First-principles data

Calculations on tricarbonyl(1,3-cyclohexadiene)ruthenium adsorbed on Mo(110), with half a layer of O in threefold hollows (2×1) (coverage 0.89 per nm², intact) with vdW-DF2 (remark: at best metastable, as a reacted form is lower in r2SCAN+rVV10) yield a shortest bond from adsorbate C to surface Mo of 2.25 Å.